Simulation summary

- Ca2Pd3Al9 (space group Cmcm): DFT (r2SCAN) reflectance (450 nm) 59 %, reflectance (550 nm) 59 %, reflectance (633 nm) 58 %, reflectance (650 nm) 58 %
- YZrSb (space group P4/nmm): r2SCAN+rVV10 reflectance (450 nm) 42 %, reflectance (550 nm) 39 %, reflectance (633 nm) 39 %, reflectance (650 nm) 40 %
- Nb₁₀Ge₆S (space group #162): DFT (r2SCAN) reflectance (450 nm) 48 %, reflectance (550 nm) 53 %, reflectance (633 nm) 59 %, reflectance (650 nm) 59 %
- Zr2AuB2 (space group Cmmm): DFT (r2SCAN) reflectance (450 nm) 43 %, reflectance (550 nm) 40 %, reflectance (633 nm) 43 %, reflectance (650 nm) 44 %
- Sc₃NiSi₂ (space group #62): DFT (r2SCAN) reflectance (450 nm) 44 %, reflectance (550 nm) 48 %, reflectance (633 nm) 51 %, reflectance (650 nm) 52 %
- Mg3Ag7Ga2 (space group I4/mmm): DFT (r2SCAN) reflectance (450 nm) 68 %, reflectance (550 nm) 76 %, reflectance (633 nm) 75 %, reflectance (650 nm) 75 %
- Ca5In (space group P4/mmm): DFT (r2SCAN) reflectance (450 nm) 46 %, reflectance (550 nm) 69 %, reflectance (633 nm) 75 %, reflectance (650 nm) 76 %
- WNi₂Rh (space group #59): DFT (r2SCAN) reflectance (450 nm) 64 %, reflectance (550 nm) 63 %, reflectance (633 nm) 64 %, reflectance (650 nm) 63 %
- PdAl6Si2 (space group P-62m): DFT (r2SCAN) reflectance (450 nm) 73 %, reflectance (550 nm) 71 %, reflectance (633 nm) 69 %, reflectance (650 nm) 70 %
- Y₃NiGa₁₀ (space group #47): DFT (r2SCAN) reflectance (450 nm) 54 %, reflectance (550 nm) 57 %, reflectance (633 nm) 57 %, reflectance (650 nm) 57 %
- Zr₅MoZn₄ (space group #123): DFT (r2SCAN) reflectance (450 nm) 52 %, reflectance (550 nm) 51 %, reflectance (633 nm) 51 %, reflectance (650 nm) 51 %
- Mg₄AuZn (space group #97): DFT (r2SCAN) reflectance (450 nm) 79 %, reflectance (550 nm) 84 %, reflectance (633 nm) 85 %, reflectance (650 nm) 86 %